Compound & System & Method & Remark & Mean reaction energy (from zero up to this coverage) [eV] \\
\hline
initially clean Ir(100) after adsorption of 0.9 I atoms per nm² & reaction I(g) → I(surface), periodic surface cell, 1.18 nm² in area & rev-vdW-DF2//r2SCAN+rVV10 & r2SCAN+rVV10 missed its lab check & -3.55 \\